DFT results

We ran PET-OMat-S (machine-learned potential) on Mg1 Se3 Te2 Zn4 (space group R3m) ((0001) biaxial strain, ε∥ = +2%, ε⊥ = 0) (remark: without LO-TO splitting) and found that its highest Γ-point phonon frequency is 289 cm-1. We ran HISS on Ge2 In1 (space group C2/m) and found that its D(E) averaged from about 0.4 eV below to about 0.4 eV above EF is 0.382 states/eV per atom. When Mg3CdO4 (space group P3m1) is calculated with PBEsol, the bulk modulus B0 is 115 GPa. When Ba2Ca4Sr3Mg3 (space group C2/m) is calculated with r2SCAN, the volume per atom is 44 Å³ per atom.